Computed values

We ran ωB97X-D3(BJ) on the addition channel of the gas-phase OsO4 + GeH4 reaction leading to OsO2(GeH3O)(OH) and found that its d(H–Ge) of the broken bond in the product is 3.81 angstrom, its H-Ge Mayer BO (cleaved bond, product) is 0.00, its d(H–O) of the new bond in the product is 0.98 angstrom, its Mayer bond order between the newly bonded H and O atoms in the product is 0.94, its d(Ge–O) of the new bond in the product is 1.81 angstrom and its Mayer bond order between the newly bonded Ge and O atoms in the product is 0.90.